HSE06 run on Sr2ZnO2I2 in C2/m, No. 12 finished: theoretical minimum direct energy gap = 4.738 eV
vdW-DF-C09 run on FeNb2S6 in Cm, -0.8% uniaxial strain along [010] finished: theoretical minimum direct energy gap = 1.197 eV